Computed values

Cu3Al [Pmmn, no. 59], Cl_i, cell chosen so that a < b by r2SCAN + defect scattering theory (remark: not checked against measurements; a host atom left its site as it relaxed) -> Δρ0,avg/c in the dilute limit 15.2 μΩ cm per at.%, dilute-limit defect resistivity per at.% for current along a 11.0 μΩ cm per at.%, specific residual resistivity along the b axis (dilute limit) 18.0 μΩ cm per at.%, specific residual resistivity along the c axis (dilute limit) 16.5 μΩ cm per at.%
moly disilicide [I4/mmm, no. 139], Ni_Mo by PBEsol + defect scattering theory (remark: not checked against measurements; only the initial slope, as a whole at.% may add far less) -> Δρ0,avg/c in the dilute limit 88.6 μΩ cm per at.%